First-principles data

[r2SCAN] Y₂W₃O₁₂ [#14]: ρ_calc = 6.75 g/cm³, signed distance to the hull of all other phases (positive above) = 11 meV per atom, atomization energy per atom = 6.75 eV per atom [measured: Y2W3O12 (Pbcn): density = 4.4 g/cm³]
[r2SCAN] Gd₂Zr₂O₇ [#227]: E_f = -3.75 eV per atom
[anisotropic Eliashberg theory in r2SCAN] LaBi2 [C2/m]: anisotropic Migdal–Eliashberg critical temperature Tc calculated with r²SCAN = 0.5 K
[r2SCAN+rVV10] CrB-type SrGe [#63]: transport spin polarization (negative if minority spins dominate) = 0.00 %, rms Fermi velocity = 5.20 10⁵ m/s, ħω_p (minimum over directions) = 1.52 eV, product of bulk resistivity and electron mean free path = 41.1 10⁻¹⁶ Ω m², resistivity–mean free path product along the most favorable axis = 25.7 10⁻¹⁶ Ω m², product of bulk resistivity and mean free path along the least favourable axis = 91.2 10⁻¹⁶ Ω m²
[Boltzmann equation in the hybrid HSE06] Tl₂Ca₂O₅ [#36], temperature: 300: average κL at 300 K (HSE06, BTE) = 2.73 W/(m·K), κL along the lowest-κL direction (HSE06, 300 K) = 2.02 W/(m·K), lattice thermal conductivity anisotropy κ_max/κ_min at 300 K (HSE06) = 2, mean relative phonon linewidth at 300 K (HSE06) = 4.3 %, HSE06 BTE fraction of phonon thermal conductivity arising from intermode tunneling at 300 K = 16.43 %
[r2SCAN+rVV10] SnGe2Te3 [Cm]: shear modulus = 26 GPa, elastic modulus (E) = 63 GPa
[Boltzmann equation in PET-MAD, on a structure that the potential relaxed and DFT didn't] Li₂BeGeS₄ [#82], temperature: 300: Tr(κL)/3 at 300 K (BTE, ML interatomic potential) = 13.33 W/(m·K), largest eigenvalue of the κl tensor at 300 K (MLIP + BTE) = 15.86 W/(m·K), lattice thermal conductivity along the least conductive direction at 300 K (BTE, machine-learned potential) = 12.06 W/(m·K), max/min LTC anisotropy at 300 K (MLIP-BTE) = 1.31, isotropic average of κl at 300 K in the absence of isotopic disorder (MLFF-based Boltzmann transport calculation) = 13.88 W/(m·K), average fractional linewidth Γ/ω at T = 300 K from the phonon BTE with an ML potential = 0.84 %
[r2SCAN] Co₅In₁₁ [#10]: signed distance to the hull of all other phases (positive above) = 42 meV per atom, Fermi-level density of states = 0.12 per eV per atom
[PBEsol] BaLaSe₂ [#166]: average volume per atom = 30.5 Å³ per atom
[HSE06] Be₂Nb₂O₇ [#5]: E_f = -2.63 eV per atom
[r2SCAN] Heusler AgAuZn₂, (111)-oriented surface: surface energy = 1.04 J/m²
[r2SCAN+rVV10] Cu₂In₄Se₇ [#5]: net magnetic moment μ = 0.00 μB/atom